Simulation summary

According to r2SCAN+D3(BJ), a sheet of Mo2ReS3Se3 [Cm] (1 layer) (remark: doubtful: the average over energy may be far from the value at the Fermi level itself, and can even change the other way) has a density of electronic states g(E) within roughly 0.2 eV on either side of the Fermi level of 0.501 states/eV per atom.

At the MACE-MPA-0 (machine-learned potential) level, a Ta-for-Zr substitution (Ta_Zr) in hafnium zirconium titanium nitride (Hf2ZrTi2N5) [R3m] (1 in 4) shows a substitution energy E_sub of 1.4 eV.

According to PBEsol, a (110) film of HfCo intermetallic (about 9 Å thick, with Fe for the outermost Hf) (remark: doubtful) has a mean distance to the closest neighbouring atom of 2.455 Å, a vertical distance between the top and bottom atoms of 6.122 Å and a minimum distance d_min from a substitution site to any atom in the rest of the slab of 2.431 Å.

At the r2SCAN+rVV10 level, a sheet of alpha-hafnium chloronitride (2 layers) shows a conduction band minimum below the vacuum level of 3.8 eV.

At the PBE level, a neutral Si-on-Co antisite (Si_Co) in cobalt nickel silicide (CoNi2Si6) [P-3m1] (36-atom cell, from the pure elements) shows a defect formation enthalpy ΔHf of 3.8 eV.

According to PBEsol, Ge3SnSi2N8 [Pm] has a mixing energy relative to Ge3Si3N8 and Ge3Sn3N8 in the Pm structure of 43.62 meV atom⁻¹.

At the WC level, tungsten molybdenum silicide (W2MoSi6) [Fmmm] (remark: doubtful) shows a density of electronic states g(E) within roughly 0.2 eV on either side of the Fermi level of 0.080 states/eV per atom.

According to PET-OMat-S (machine-learned potential), the (010) Ge4Si3C surface [Cm] (5.6 Å film) (remark: doubtful: the cells may differ in a second way, such as a distortion that only some of them made, so their differences needn't come from the stated change) has a surface energy σ of 0.8 J m⁻².

At the PET-MAD-S 1.6 (machine-learned potential) level, the (11-20) CuPt-type InAlP2 surface (6.0 Å film) shows a surface energy σ of 0.9 J m⁻².

At the r2SCAN level, neutral interstitial As (As_i) in gallium monoarsenide (GaAs) (32-atom cell, As-rich) (remark: doubtful: it includes the strain energy of another functional's geometry) shows a defect formation enthalpy ΔHf of 3.8 eV.

At the MACE-MPA-0 (machine-learned potential) level, L12 Ag3Au shows an average volume per atom of 18 Å³ per atom.

At the PBE level, copper(II) sulphide (CuS) [Cmcm] shows a density of electronic states g(E) within roughly 0.4 eV on either side of the Fermi level of 0.297 states/eV per atom.

According to optB86b-vdW, a (001) film of indium metal (In) (about 7 Å thick, with Fe for the outermost In) has a spin polarization near the Fermi level of -33.39 % and a maximum local spin moment of 2.643 Bohr magnetons.

At the TPSS level, cadmium manganese zinc oxide (Cd3MnZn2O6) [Cm] (remark: doubtful: it includes the strain energy of another functional's geometry) shows a mixing energy relative to CdZnO2 and CdMnO2 in the Cm structure of -7.238 meV atom⁻¹.

According to PBEsol, cadmium zinc telluride (CdZnTe2) [P3m1] has a formation energy of -0.4 eV per atom.

According to GFN1-xTB (tight binding), an As-for-Si substitution (As_Si) (site 5 of 5) in Ge3Si5 [R3m] (5% As) has a calculated largest gap near EF of 0.274 eV and a calculated energy separation between the highest filled and lowest empty states of 0.000 eV.

According to vdW-DF2, a neutral Cu vacancy in CuH [P63mc] (48-atom cell, Cu-rich) (remark: doubtful: it includes the strain energy of another functional's geometry) has a defect formation enthalpy ΔHf of -0.5 eV.

According to PET-MAD-S 1.6 (machine-learned potential), a neutral Ge-on-Si antisite (Ge_Si) in WGeSi [I4mm] (under -1% of biaxial strain in the (001) plane, 27-atom cell, from the pure elements) has a defect formation enthalpy ΔHf of 0.7 eV.

According to PET-OMat-S (machine-learned potential), the (11-20) TaSiC2 surface [P3m1] (4.8 Å film) has a surface energy σ of 1.8 J m⁻².

According to r2SCAN, B2 RuAl [Pm-3m] has a density of electronic states g(E) within roughly 0.4 eV on either side of the Fermi level of 0.698 states/eV per atom.

At the PET-OMAD-S (machine-learned potential) level, scandium indium gallium nitride (Sc3In2GaN6) [C2/m] shows an average volume per atom of 11 Å³ per atom.

At the r2SCAN level, AgNiCuAl intermetallic [P4mm] shows a density of electronic states g(E) within roughly 0.2 eV on either side of the Fermi level of 0.365 states/eV per atom and an average band velocity magnitude at EF of 7.184 10⁵ m/s.

According to SCAN, the (110) surface plane of elemental silicon (Si) (13.6 Å film, hydrogen-capped) has a valence band maximum below the vacuum level of 4.9 eV.

According to PBEsol, the (010) surface of Na2Te [Pnma] (9.6 Å film) has a valence band maximum below the vacuum level of 4.2 eV.

At the r2SCAN level, GaAl3PSb3 [Pm] shows a calculated density of 4.229 g/cm3, a mean distance to the closest neighbouring atom of 2.526 Å, a cell length a of 6.954 Å, a cell parameter along the b axis of 4.220 Å, a c lattice constant of 7.319 Å and a lattice angle β of the conventional cell of 90.03 degrees.

At the MACE-MPA-0 (machine-learned potential) level, titanium tin oxide (TiSn3O8) [C222] shows a bulk elastic modulus of 141 GPa.

According to revPBE, the (10-10) 2H-metallic silver surface (12.4 Å film) (remark: doubtful) has a density of electronic states g(E) within roughly 0.2 eV on either side of the Fermi level of 0.290 states/eV per atom.

At the PBEsol level, SnSiO4 [Cmmm] shows an average volume per atom of 10 Å³ per atom.

According to MACE-MPA-0+D3(BJ) (machine-learned potential), ScAlN2 [C2/m] has a formation energy of -1.7 eV per atom.

According to r2SCAN, the (100) surface of FeB-type HfSi [Pnma] (6.8 Å film) has a density of electronic states g(E) within roughly 0.2 eV on either side of the Fermi level of 0.389 states/eV per atom.

According to PBE, WZ indium monophosphide has a formation energy of -0.2 eV per atom. Experimentally, InP (F-43m) has a formation enthalpy of -88.7 kJ/mol (298 K).

According to LDA, the (110) germanium-IV surface (4.9 Å film, hydrogen-capped) has a valence band maximum below the vacuum level of 5.0 eV.